DFT results

Within r²SCAN+rVV10, C₁₀H₆N₄O₅Zn (space group P-1) is found to have a shear modulus of 16.1 GPa, a Young's modulus of 41.8 GPa, a Poisson ratio of 0.30, a density of 2.28 g/cm³, a hydrostatic bulk modulus of 22.4 GPa and a universal anisotropy index of 14.